At the r2SCAN+rVV10 level, hydroxylated m-HfO$_2$ ($\bar{1}$11) surface, terminal OH density 2.3 nm⁻² and bridging OH density 2.3 nm⁻², following replacement of 0.8 OH nm⁻² by Cl (1.31 nm² surface cell) (remark: from a provisional projection) shows an average ICOHP of the Cl-Hf bonds for added Cl coordinated to 1 Hf of -3.60 eV and a ⟨ICOBI⟩(Cl–Hf), added Cl, CN_Hf = 1 of 0.55.
According to rev-vdW-DF2, layer of B adatoms on the (111) surface of Mo (surface cell area 1.2 nm²) (remark: lies above a mixture of thinner and denser layers in rev-vdW-DF2) has a work function for an areal density of 3.3 adsorbates per nm² of 4.57 eV, an average QTAIM (Bader) charge per adsorbate at 3.3 nm⁻² of -0.61 e, a work function for an areal density of 4.2 adsorbates per nm² of 4.64 eV, an average QTAIM (Bader) charge per adsorbate at 4.2 nm⁻² of -0.59 e, a work function for an areal density of 5.8 adsorbates per nm² of 4.80 eV and an average QTAIM (Bader) charge per adsorbate at 5.8 nm⁻² of -0.59 e.
According to ωB97M-V//ωB97X-D3(BJ), the reaction WFCl$_2$(g) → WFCl(g) + Cl(g) (remark: not checked against measurements; includes a large, rough spin-orbit shift; a ground state's spin is unsure) has a bond dissociation energy at 0 K of 4.07 eV.
At the LAK on r2SCAN geometries level, a Ga atom (bonded to 4 O at 1.83 to 1.91 Å) in amorphous InGaZnO4 of low density (4.75 g/cm³) (defect-free, quenched sample 4) (remark: such values missed their lab check; a learned potential made the glass; the sign means little, as η is near 1) shows a C_Q(⁷¹Ga) of -15.6 MHz.